DFT results

Within ωB97M-V//ωB97X-D3(BJ), the gas-phase dissociation Pd(allyl)F⁻ → PdF + allyl⁻ (remark: not checked against measurements; unsure, as CCSD(T) disagrees) is found to have a dissociation energy (T = 0 K) of 3.35 eV. Within ωB97M-V//ωB97X-D3(BJ), the gas-phase dissociation MoO2Cl2(NMe3)⁻ → MoO2Cl(NMe3)⁻ + Cl (remark: not checked against measurements; far from the other functionals; a ground state's spin is unsure) is found to have a dissociation energy (T = 0 K) of 4.39 eV. the gas-phase dissociation NiCp(OH)⁻ → Ni(OH) + Cp⁻ was studied in ωB97M-V//ωB97X-D3(BJ) (remark: not checked against measurements; the double hybrid and the other functionals disagree), where its dissociation energy (T = 0 K) equals 2.70 eV. the PtF4⁺ + F dissociation pathway of isolated PtF5⁺ was studied in ωB97M-V//ωB97X-D3(BJ) (remark: not checked against measurements; far from the other functionals), where its dissociation energy (T = 0 K) equals 0.79 eV. the gas-phase dissociation InCl(OiPr)⁻ → InCl + OiPr⁻ was studied in ωB97M-V//ωB97X-D3(BJ) (remark: not checked against measurements), where its dissociation energy (T = 0 K) equals 2.38 eV. Within ωB97M-V//ωB97X-D3(BJ), the gas-phase dissociation ZrOCl⁺ → ZrO⁺ + Cl (remark: not checked against measurements) is found to have a dissociation energy (T = 0 K) of 4.36 eV. the gas-phase dissociation Fe(CO)4(NCMe)⁺ → Fe(CO)4⁺ + MeCN (NCMe: acetonitrile) was studied in ωB97M-V//ωB97X-D3(BJ) (remark: not checked against measurements; far from the other functionals; the double hybrid and the other functionals disagree; a ground state's spin is unsure), where its dissociation energy (T = 0 K) equals 1.65 eV. Within ωB97M-V//ωB97X-D3(BJ), removal of a neutral NH2 fragment from Ru(NH2)2⁺ in vacuum to leave Ru(NH2)⁺ (remark: not checked against measurements) is found to have a dissociation energy (T = 0 K) of 3.07 eV. PtBr(CO)2⁻ formation by gas-phase elimination of atomic Br from PtBr2(CO)2⁻ was studied in ωB97M-V//ωB97X-D3(BJ) (remark: not checked against measurements), where its dissociation energy (T = 0 K) equals 1.70 eV. Within ωB97M-V//ωB97X-D3(BJ), the gas-phase dissociation TeH⁻ → Te⁻ + H (remark: not checked against measurements) is found to have a dissociation energy (T = 0 K) of 2.80 eV. Within ωB97M-V//ωB97X-D3(BJ), the gas-phase dissociation SeCl(OiPr)⁻ → SeCl⁻ + OiPr (remark: not checked against measurements) is found to have a dissociation energy (T = 0 K) of 1.65 eV. the gas-phase dissociation Ru(PhEt)(chd)⁺ → Ru(PhEt)⁺ + chd (PhEt: ethylbenzene, chd: 1,3-cyclohexadiene) was studied in ωB97M-V//ωB97X-D3(BJ) (remark: not checked against measurements), where its dissociation energy (T = 0 K) equals 3.37 eV. the gas-phase dissociation SiCp⁺ → Si + Cp⁺ was studied in ωB97M-V//ωB97X-D3(BJ) (remark: not checked against measurements), where its dissociation energy (T = 0 K) equals 6.62 eV. the gas-phase dissociation Nb(NtBu)H3⁺ (rearranged) → Nb(NtBu)H2 + H⁺ was studied in ωB97M-V//ωB97X-D3(BJ) (remark: not checked against measurements), where its dissociation energy (T = 0 K) equals 9.02 eV. the gas-phase dissociation NHEt⁺ (rearranged) → NEt⁺ (rearranged) + H (parent molecule: ethylaminyl radical) was studied in ωB97M-V//ωB97X-D3(BJ) (remark: not checked against measurements), where its dissociation energy (T = 0 K) equals 5.22 eV. O⁺ elimination from HNCO⁺ in vacuum to yield HNC (parent molecule: isocyanic acid) was studied in ωB97M-V//ωB97X-D3(BJ) (remark: not checked against measurements; unsure, as CCSD(T) disagrees), where its dissociation energy (T = 0 K) equals 8.03 eV. the gas-phase dissociation AcOEt⁻ (in loosely held pieces) → OAc + C2H5⁻ (parent molecule: ethyl acetate) was studied in ωB97M-V//ωB97X-D3(BJ) (remark: not checked against measurements; the ion is at best metastable), where its dissociation energy (T = 0 K) equals 3.72 eV. Within ωB97M-V//ωB97X-D3(BJ), GeF⁻ formation by gas-phase elimination of atomic I from GeFI⁻ (remark: not checked against measurements) is found to have a dissociation energy (T = 0 K) of 3.27 eV. Within ωB97M-V//ωB97X-D3(BJ), the gas-phase dissociation Pd(allyl)(OH)⁺ → Pd(allyl) + OH⁺ (remark: not checked against measurements; unsure, as CCSD(T) disagrees) is found to have a dissociation energy (T = 0 K) of 7.97 eV. the gas-phase dissociation GaCpCl2⁻ (rearranged) → GaCpCl + Cl⁻ was studied in ωB97M-V//ωB97X-D3(BJ) (remark: not checked against measurements), where its dissociation energy (T = 0 K) equals 1.99 eV. Within ωB97M-V//ωB97X-D3(BJ), the gas-phase dissociation GaMe2(OH2)⁺ → GaMe(OH2)⁺ + CH3 (remark: not checked against measurements) is found to have a dissociation energy (T = 0 K) of 3.41 eV. the gas-phase dissociation In(OEt)3⁺ → In(OEt)2 + OEt⁺ (rearranged) was studied in ωB97M-V//ωB97X-D3(BJ) (remark: not checked against measurements), where its dissociation energy (T = 0 K) equals 0.57 eV. Within ωB97M-V//ωB97X-D3(BJ), the neutral loss of CF2I from rearranged gaseous CF2I2⁺ yielding I⁺ (remark: not checked against measurements) is found to have a dissociation energy (T = 0 K) of 2.76 eV. the dissociation of AgBr⁻ into Ag⁻ and Br in the gas phase was studied in ωB97M-V//ωB97X-D3(BJ) (remark: not checked against measurements; includes a large, rough spin-orbit shift), where its dissociation energy (T = 0 K) equals 3.22 eV.